LiLuMg6 (space group P-43m) | DFT-r2SCAN | shear modulus of elasticity: 16 GPa | elastic modulus (E): 42 GPa